Computed values

formula	space group	method	G [GPa]	tensile modulus [GPa]	Poisson coefficient	theoretical density [g/cm^3]	K [GPa]	universal anisotropy index (5G_V/GR + KV/KR − 6)
HfTa3Co2	Fmm2	r2SCAN	60.3	165	0.37	14.7	210	0.54
InSn4Sr2	P21/m	r2SCAN	11.1	30.2	0.36	5.87	35.0	1.8